{"compound": "InCuBiSe4", "space_group": "R-3m", "method": "r2SCAN+rVV10", "volume per atom [A^3/atom]": 25.0}
{"compound": "Ta3InN6", "space_group": "Cmcm", "method": "r²SCAN", "ρ [g cm⁻³]": 9.22, "E_hull (compound itself excluded from the hull) [meV atom⁻¹]": 214, "E_coh [eV atom⁻¹]": 6.33}
{"compound": "TcSrO3", "space_group": "Pm-3m", "system": "double counting: following, bands: pbesol, kelvin: 600", "method": "PBEsol+DMFT at 600 K with no U on the anions, paramagnetic", "DMFT-calculated electronic gap of the paramagnet [eV]": 0.0, "DMFT mass renormalization": 1.62, "γ_DMFT per f.u. [mJ/(mol K²)]": 11.9, "maximum persistent local magnetic moment along one axis in the paramagnetic state (DMFT) [μB]": 0.69, "largest instantaneous local magnetic moment along one axis from DMFT [μB]": 1.79}
{"compound": "Bi2PoTe2", "space_group": "C2/m", "system": "temperature: 300", "method": "a constant relaxation time in r2SCAN with spin-orbit coupling", "intrinsic (undoped) thermoelectric power at 300 K [μV K⁻¹]": 115}
{"compound": "In2Sb2Te3", "space_group": "R-3m", "method": "rev-vdW-DF2", "formation energy from the elements [eV atom⁻¹]": -0.19}
{"compound": "Ca3YFe4Sn12", "space_group": "Pm-3n", "method": "r²SCAN", "formation energy from the elements [eV atom⁻¹]": -0.17}
{"compound": "Hf2CdO5", "space_group": "Cc", "system": "(11-2) facet", "method": "r²SCAN", "γ_surf [J m-2]": 1.29}
{"compound": "Y2PtSe5", "space_group": "Pbam", "method": "r2SCAN+rVV10", "calculated electronic band gap [eV]": 0.00}
{"compound": "MgAl2Se4", "space_group": "R-3m", "method": "r2SCAN+rVV10", "total magnetic moment per atom [Bohr magnetons per atom]": 0.00}
{"compound": "Fe4Nd2SrBa5O15", "space_group": "Cc", "method": "r2SCAN+U+rVV10", "ρ [g cm⁻³]": 6.11, "E_hull (compound itself excluded from the hull) [meV atom⁻¹]": -15}
{"compound": "HfNiYN3", "space_group": "Pnma", "method": "r²SCAN", "total magnetic moment per atom [Bohr magnetons per atom]": 0.00}
{"compound": "InAlNbSe5", "space_group": "C2", "method": "r2SCAN+rVV10", "volume per atom [A^3/atom]": 25.4}
{"compound": "Pa4GaSe3", "space_group": "Pm-3m", "method": "r²SCAN", "formation energy from the elements [eV atom⁻¹]": -1.05}
{"compound": "AgZnAlO3", "space_group": "P21/m", "method": "r²SCAN", "formation energy from the elements [eV atom⁻¹]": -1.96}
{"compound": "BiAg2IO6", "space_group": "P-1", "system": "(100) facet", "method": "r2SCAN+rVV10", "γ_surf [J m-2]": 0.70}
{"compound": "OsReTa", "space_group": "I4mm", "method": "r²SCAN", "ρ [g cm⁻³]": 19.66, "E_hull (compound itself excluded from the hull) [meV atom⁻¹]": 365, "E_coh [eV atom⁻¹]": 7.86, "N(E_F) [per eV per atom]": 0.72}
{"compound": "SnAlAsO4", "space_group": "P4_2/m", "method": "r2SCAN+rVV10", "total magnetic moment per atom [Bohr magnetons per atom]": 0.00}
{"compound": "Ge2S3F2", "space_group": "P-3c1", "method": "r2SCAN+rVV10", "calculated min. direct gap [eV]": 2.69}
{"compound": "SnTeS4", "space_group": "P-3m1", "method": "r2SCAN+rVV10", "bulk modulus B [GPa]": 33}
{"compound": "AlY3Sb4", "space_group": "Amm2", "method": "r2SCAN+rVV10", "total magnetic moment per atom [Bohr magnetons per atom]": 0.00}
{"compound": "MnLi3O4", "space_group": "Pmn2_1", "method": "HSE", "formation energy from the elements [eV atom⁻¹]": -1.83}
{"compound": "Ru2FeP3", "space_group": "Pnma", "method": "r²SCAN", "formation energy from the elements [eV atom⁻¹]": -0.57}
{"compound": "ScNiSe", "space_group": "Pnma", "method": "r2SCAN+rVV10", "ρ [g cm⁻³]": 6.66, "E_hull (compound itself excluded from the hull) [meV atom⁻¹]": 376, "E_coh [eV atom⁻¹]": 4.86, "N(E_F) [per eV per atom]": 0.70}
{"compound": "Th4Cr3N8", "space_group": "I4/mmm", "method": "GGA-PBEsol", "total magnetic moment per atom [Bohr magnetons per atom]": 0.00}
{"compound": "Ti2BaO4", "space_group": "P2_1/m", "method": "r2SCAN+U", "ρ [g cm⁻³]": 4.86, "E_hull (compound itself excluded from the hull) [meV atom⁻¹]": 25}
{"compound": "NaSbO3", "space_group": "C2/c", "method": "r²SCAN", "formation energy from the elements [eV atom⁻¹]": -1.74}
{"compound": "CrFeGe", "space_group": "F-43m", "method": "r²SCAN", "volume per atom [A^3/atom]": 14.9}
{"compound": "NiBi3O6", "space_group": "P-1", "method": "r2SCAN+U+rVV10", "formation energy from the elements [eV atom⁻¹]": -1.24}
{"compound": "NiY2CaO5", "space_group": "Pnma", "method": "r2SCAN+U", "total magnetic moment per atom [Bohr magnetons per atom]": 0.00}
{"compound": "Al2AuPd8", "space_group": "C2/m", "system": "(112) facet", "method": "r²SCAN", "γ_surf [J m-2]": 1.46}
{"compound": "Cr2GeC", "space_group": "P6_3/mmc", "system": "(10-10) facet, no spin", "method": "GGA-PBEsol", "γ_surf [J m-2]": 1.85}
{"compound": "ZrBa4N4", "space_group": "P-1", "method": "HSE", "calculated electronic band gap [eV]": 1.84}